Relaxed structures from a DFT study of SiCl adsorbed on Ni-terminated δ-Ni2Si(100) (axes b < a < c) precovered with 3.8 SiCl per nm²

They can include metastable forms and reference structures, such as a clean host or a free molecule. Learned potentials proposed many of the starting structures, and made any amorphous part.

A slab (Cl5Ni48Si29), relaxed in rev-vdW-DF2 with the first 32 atoms held:
82
Lattice="10.2355 0 0 -0.551 10.2207 0 0 0 22.5" pbc="T T F"
Ni 0.311 1.679 6
Ni 7.85 4.234 6
Ni 5.154 6.789 6
Ni 2.457 9.344 6
Ni 4.737 0.949 6.646
Ni 2.041 3.504 6.646
Ni 9.58 6.059 6.646
Ni 6.883 8.614 6.646
Si 9.008 0.055 6.872
Si 6.311 2.61 6.872
Si 3.615 5.165 6.872
Si 0.918 7.72 6.872
Si 2.542 1.332 7.232
Si -0.155 3.887 7.232
Si 7.384 6.443 7.232
Si 4.687 8.998 7.232
Ni 8.507 2.226 7.459
Ni 5.81 4.782 7.459
Ni 3.114 7.337 7.459
Ni 0.417 9.892 7.459
Ni 6.777 0.401 8.104
Ni 4.081 2.956 8.104
Ni 1.384 5.511 8.104
Ni 8.923 8.067 8.104
Ni 0.762 2.154 8.508
Ni 8.3 4.709 8.508
Ni 5.604 7.264 8.508
Ni 2.907 9.819 8.508
Ni 9.268 0.329 9.154
Ni 6.571 2.884 9.154
Ni 3.874 5.439 9.154
Ni 1.178 7.994 9.154
Si 4.995 1.212 9.338
Si 2.303 3.765 9.315
Si 9.825 6.324 9.322
Si 7.126 8.887 9.346
Si 3.371 7.593 9.739
Si 0.659 10.163 9.734
Si 8.746 2.475 9.786
Si 6.054 5.033 9.77
Ni 0.093 4.142 9.918
Ni 7.634 6.703 9.949
Ni 2.778 1.592 9.953
Ni 4.925 9.25 9.979
Ni 7.205 0.854 10.536
Ni 4.529 3.379 10.578
Ni 1.861 5.934 10.558
Ni 9.313 8.604 10.551
Ni 5.165 6.817 11.046
Ni 2.472 9.369 11.001
Ni 0.327 1.634 11.079
Ni 7.885 4.276 11.056
Ni 4.689 0.897 11.586
Ni 2.007 3.488 11.58
Ni 9.585 6.036 11.601
Ni 6.887 8.615 11.599
Si 0.909 7.735 11.687
Si 3.631 5.156 11.964
Si 6.299 2.577 12.078
Si 8.951 0.011 12.221
Si -0.194 3.834 12.205
Si 2.485 1.271 12.26
Ni 8.484 2.201 12.291
Ni 5.81 4.759 12.291
Si 7.342 6.458 12.262
Si 4.687 8.925 12.317
Ni 3.062 7.324 12.381
Ni 0.407 9.831 12.453
Ni 6.708 0.388 12.934
Ni 4.018 2.89 12.984
Ni 8.924 8.036 12.991
Ni 1.371 5.444 13.052
Si 5.03 1.266 14.076
Si 2.308 3.709 14.063
Si 9.821 6.322 14.075
Si 2.12 7.183 14.411
Si 0.349 8.789 14.453
Cl 1.343 2.781 15.633
Cl 8.901 5.347 15.648
Cl 4.154 0.282 15.688
Cl 3.016 6.732 16.228
Cl -0.198 9.531 16.306

A slab (Cl5Ni48Si29), relaxed in rev-vdW-DF2 with the first 32 atoms held:
82
Lattice="10.2355 0 0 -0.551 10.2207 0 0 0 22.5" pbc="T T F"
Ni 0.311 1.679 6
Ni 7.85 4.234 6
Ni 5.154 6.789 6
Ni 2.457 9.344 6
Ni 4.737 0.949 6.646
Ni 2.041 3.504 6.646
Ni 9.58 6.059 6.646
Ni 6.883 8.614 6.646
Si 9.008 0.055 6.872
Si 6.311 2.61 6.872
Si 3.615 5.165 6.872
Si 0.918 7.72 6.872
Si 2.542 1.332 7.232
Si -0.155 3.887 7.232
Si 7.384 6.443 7.232
Si 4.687 8.998 7.232
Ni 8.507 2.226 7.459
Ni 5.81 4.782 7.459
Ni 3.114 7.337 7.459
Ni 0.417 9.892 7.459
Ni 6.777 0.401 8.104
Ni 4.081 2.956 8.104
Ni 1.384 5.511 8.104
Ni 8.923 8.067 8.104
Ni 0.762 2.154 8.508
Ni 8.3 4.709 8.508
Ni 5.604 7.264 8.508
Ni 2.907 9.819 8.508
Ni 9.268 0.329 9.154
Ni 6.571 2.884 9.154
Ni 3.874 5.439 9.154
Ni 1.178 7.994 9.154
Si 5.001 1.206 9.32
Si 2.291 3.768 9.323
Si 9.823 6.336 9.32
Si 7.134 8.879 9.367
Si 6.067 5.037 9.735
Si 3.355 7.607 9.735
Si 8.744 2.476 9.784
Si 0.654 10.142 9.784
Ni 2.788 1.596 9.921
Ni 0.095 4.148 9.921
Ni 7.628 6.689 9.98
Ni 4.92 9.255 9.98
Ni 7.219 0.829 10.535
Ni 9.326 8.531 10.535
Ni 4.581 3.361 10.578
Ni 1.762 6.033 10.577
Ni 0.353 1.723 11.044
Ni 5.178 6.815 10.985
Ni 7.829 4.259 11.071
Ni 2.483 9.324 11.071
Ni 4.699 0.922 11.579
Ni 2.045 3.509 11.62
Ni 9.555 6.02 11.578
Ni 6.862 8.592 11.614
Si 3.635 5.187 11.659
Si 6.332 2.58 12.052
Si 0.888 7.739 12.053
Si 2.499 1.283 12.202
Si -0.201 3.842 12.202
Ni 8.51 2.172 12.276
Si 7.304 6.426 12.312
Si 4.676 8.917 12.312
Ni 0.362 9.892 12.276
Si 8.379 10.193 12.291
Ni 5.757 4.762 12.422
Ni 3.097 7.282 12.422
Ni 6.708 0.385 12.928
Ni 8.911 7.997 12.928
Ni 4.06 2.878 13.045
Ni 1.307 5.486 13.044
Si 5.008 1.158 14.06
Si 2.285 3.762 14.066
Si 9.774 6.34 14.06
Si 4.756 4.622 14.425
Si 3.011 6.274 14.424
Cl 1.376 2.801 15.646
Cl 4.094 0.254 15.678
Cl 8.923 5.382 15.681
Cl 5.51 4.182 16.309
Cl 2.533 6.999 16.31

A slab (Cl5Ni48Si29), relaxed in rev-vdW-DF2 with the first 32 atoms held:
82
Lattice="10.2355 0 0 -0.551 10.2207 0 0 0 22.5" pbc="T T F"
Ni 0.311 1.679 6
Ni 7.85 4.234 6
Ni 5.154 6.789 6
Ni 2.457 9.344 6
Ni 4.737 0.949 6.646
Ni 2.041 3.504 6.646
Ni 9.58 6.059 6.646
Ni 6.883 8.614 6.646
Si 9.008 0.055 6.872
Si 6.311 2.61 6.872
Si 3.615 5.165 6.872
Si 0.918 7.72 6.872
Si 2.542 1.332 7.232
Si -0.155 3.887 7.232
Si 7.384 6.443 7.232
Si 4.687 8.998 7.232
Ni 8.507 2.226 7.459
Ni 5.81 4.782 7.459
Ni 3.114 7.337 7.459
Ni 0.417 9.892 7.459
Ni 6.777 0.401 8.104
Ni 4.081 2.956 8.104
Ni 1.384 5.511 8.104
Ni 8.923 8.067 8.104
Ni 0.762 2.154 8.508
Ni 8.3 4.709 8.508
Ni 5.604 7.264 8.508
Ni 2.907 9.819 8.508
Ni 9.268 0.329 9.154
Ni 6.571 2.884 9.154
Ni 3.874 5.439 9.154
Ni 1.178 7.994 9.154
Si 2.296 3.771 9.339
Si 9.827 6.322 9.318
Si 7.138 8.881 9.341
Si 4.989 1.215 9.366
Si 8.766 2.497 9.718
Si 6.051 5.068 9.727
Si 3.401 7.586 9.741
Si 0.652 10.175 9.765
Ni 0.093 4.139 9.95
Ni 2.787 1.599 9.976
Ni 7.61 6.696 9.967
Ni 4.949 9.256 9.974
Ni 1.925 5.945 10.546
Ni 7.316 0.843 10.574
Ni 4.489 3.538 10.588
Ni 9.3 8.582 10.563
Ni 2.5 9.323 10.95
Ni 7.794 4.193 11.041
Ni 0.208 1.695 11.12
Ni 5.09 6.68 11.186
Ni 9.475 5.964 11.544
Ni 4.642 0.852 11.625
Ni 2.051 3.514 11.6
Ni 6.889 8.602 11.606
Si 6.235 2.544 11.709
Si 0.831 7.603 11.708
Si 8.426 10.218 12.241
Si 2.446 1.366 12.296
Si -0.124 3.83 12.265
Si 3.546 5.149 12.32
Si 7.348 6.494 12.314
Si 4.688 8.878 12.286
Ni 0.461 9.864 12.298
Ni 8.433 2.259 12.617
Ni 2.995 7.387 12.562
Ni 5.865 4.735 12.671
Ni 1.287 5.549 12.88
Ni 6.716 0.351 12.956
Ni 4.063 2.909 12.977
Ni 9.043 8.021 12.974
Si 7.725 4.067 13.751
Si 1.503 8.59 13.854
Si 4.926 1.137 14.057
Si 7.28 1.767 14.59
Si 5.467 3.51 14.617
Cl -0.246 7.977 15.122
Cl 8.7 4.95 15.361
Cl 4.007 0.206 15.687
Cl 8.114 1.317 16.415
Cl 5.012 4.275 16.472

A slab (Cl5Ni48Si29), relaxed in rev-vdW-DF2 with the first 32 atoms held:
82
Lattice="10.2355 0 0 -0.551 10.2207 0 0 0 22.5" pbc="T T F"
Ni 0.311 1.679 6
Ni 7.85 4.234 6
Ni 5.154 6.789 6
Ni 2.457 9.344 6
Ni 4.737 0.949 6.646
Ni 2.041 3.504 6.646
Ni 9.58 6.059 6.646
Ni 6.883 8.614 6.646
Si 9.008 0.055 6.872
Si 6.311 2.61 6.872
Si 3.615 5.165 6.872
Si 0.918 7.72 6.872
Si 2.542 1.332 7.232
Si -0.155 3.887 7.232
Si 7.384 6.443 7.232
Si 4.687 8.998 7.232
Ni 8.507 2.226 7.459
Ni 5.81 4.782 7.459
Ni 3.114 7.337 7.459
Ni 0.417 9.892 7.459
Ni 6.777 0.401 8.104
Ni 4.081 2.956 8.104
Ni 1.384 5.511 8.104
Ni 8.923 8.067 8.104
Ni 0.762 2.154 8.508
Ni 8.3 4.709 8.508
Ni 5.604 7.264 8.508
Ni 2.907 9.819 8.508
Ni 9.268 0.329 9.154
Ni 6.571 2.884 9.154
Ni 3.874 5.439 9.154
Ni 1.178 7.994 9.154
Si 4.984 1.213 9.299
Si 2.29 3.789 9.333
Si 9.846 6.339 9.354
Si 7.156 8.883 9.407
Si 8.758 2.507 9.712
Si 6.094 5.036 9.664
Si 3.369 7.583 9.783
Si 0.639 10.152 9.801
Ni 2.782 1.6 9.925
Ni 0.083 4.147 9.962
Ni 7.629 6.689 9.981
Ni 4.937 9.26 9.955
Ni 9.342 8.512 10.543
Ni 7.335 0.835 10.6
Ni 4.506 3.567 10.614
Ni 1.834 6.01 10.571
Ni 5.172 6.605 10.999
Ni 0.169 1.709 11.13
Ni 7.794 4.226 11.097
Ni 2.467 9.321 11.06
Ni 4.642 0.956 11.546
Ni 2.018 3.463 11.564
Ni 9.602 6.022 11.588
Si 6.265 2.577 11.724
Ni 6.763 8.541 11.681
Si 2.428 1.325 12.23
Si 4.573 9.054 12.232
Ni 0.375 9.852 12.241
Si 8.377 10.207 12.244
Si -0.137 3.839 12.28
Si 3.519 5.068 12.264
Si 7.456 6.414 12.275
Si 0.881 7.64 12.317
Ni 3.144 7.294 12.373
Ni 8.439 2.263 12.689
Ni 5.863 4.799 12.802
Ni 1.364 5.452 12.941
Ni 8.909 8.048 12.907
Ni 6.68 0.406 12.96
Ni 4.033 2.906 12.987
Si 5.185 6.944 13.38
Si 7.724 4.037 13.849
Si 4.859 1.119 14.053
Si 7.234 1.752 14.643
Si 5.417 3.473 14.667
Cl 8.685 5.072 15.381
Cl 5.585 7.449 15.356
Cl 3.856 0.12 15.562
Cl 8.013 1.268 16.484
Cl 4.939 4.121 16.558

A slab (Cl4Ni48Si28), relaxed in rev-vdW-DF2 with the first 32 atoms held:
80
Lattice="10.2355 0 0 -0.551 10.2207 0 0 0 22.5" pbc="T T F"
Ni 0.311 1.679 6
Ni 7.85 4.234 6
Ni 5.154 6.789 6
Ni 2.457 9.344 6
Ni 4.737 0.949 6.646
Ni 2.041 3.504 6.646
Ni 9.58 6.059 6.646
Ni 6.883 8.614 6.646
Si 9.008 0.055 6.872
Si 6.311 2.61 6.872
Si 3.615 5.165 6.872
Si 0.918 7.72 6.872
Si 2.542 1.332 7.232
Si -0.155 3.887 7.232
Si 7.384 6.443 7.232
Si 4.687 8.998 7.232
Ni 8.507 2.226 7.459
Ni 5.81 4.782 7.459
Ni 3.114 7.337 7.459
Ni 0.417 9.892 7.459
Ni 6.777 0.401 8.104
Ni 4.081 2.956 8.104
Ni 1.384 5.511 8.104
Ni 8.923 8.067 8.104
Ni 0.762 2.154 8.508
Ni 8.3 4.709 8.508
Ni 5.604 7.264 8.508
Ni 2.907 9.819 8.508
Ni 9.268 0.329 9.154
Ni 6.571 2.884 9.154
Ni 3.874 5.439 9.154
Ni 1.178 7.994 9.154
Si 2.307 3.76 9.323
Si 9.825 6.324 9.322
Si 7.124 8.894 9.348
Si 4.994 1.214 9.38
Si 3.369 7.59 9.742
Si 0.657 10.164 9.741
Si 8.74 2.47 9.791
Si 6.051 5.027 9.785
Ni 0.092 4.143 9.913
Ni 7.631 6.703 9.939
Ni 2.775 1.587 9.981
Ni 4.924 9.245 9.982
Ni 7.186 0.862 10.543
Ni 4.528 3.376 10.534
Ni 9.304 8.607 10.549
Ni 1.873 5.913 10.569
Ni 7.899 4.285 11.043
Ni 2.48 9.373 10.99
Ni 0.333 1.64 11.084
Ni 5.156 6.815 11.054
Ni 4.704 0.912 11.625
Ni 1.997 3.481 11.584
Ni 9.575 6.041 11.598
Ni 6.875 8.594 11.593
Si 0.907 7.737 11.669
Si 3.647 5.14 12.029
Si 8.947 0.019 12.222
Ni 8.458 2.215 12.25
Si -0.199 3.837 12.201
Si 2.529 1.26 12.316
Si 6.234 2.509 12.322
Ni 5.834 4.726 12.26
Si 7.336 6.453 12.256
Si 4.662 8.954 12.335
Ni 3.056 7.32 12.369
Ni 0.41 9.837 12.437
Ni 6.757 0.346 12.914
Ni 4.013 2.952 12.922
Ni 1.349 5.454 13.044
Ni 8.913 8.041 12.98
Si 2.312 3.737 14.051
Si 9.809 6.335 14.075
Si 2.116 7.191 14.396
Si 0.341 8.794 14.432
Cl 1.418 2.829 15.678
Cl 8.906 5.364 15.658
Cl 3.027 6.776 16.214
Cl -0.175 9.553 16.289
